DFT results

Calculations on ordered Hg0.5Zn0.5Se(11-20) surface in No. 156 (4.1 Å film) with SevenNet-l3i5 (machine-learned potential) yield a surface energy of 0.11 J m⁻². With LDA, we obtain for the (110) surface of rock-salt HfC in Fm-3m (13.0 Å film) a work function of 3.93 eV. As measured, HfC (Fm-3m) has a work function of 3.4 eV. Calculations on a (110) film of CoFe (about 10 Å thick, with Pt for the outermost Fe) with PBEsol yield a magnetization M of 1.74 μ_B/atom. With PBEsol, we obtain for V(Ge)^{0} (site 2 of 7) in ordered Ge0.875Si0.125 in No. 156 (32-atom cell) (remark: doubtful) a total spin moment per cell of 0.324 Bohr magnetons and a maximum local spin moment of 0.018 Bohr magnetons.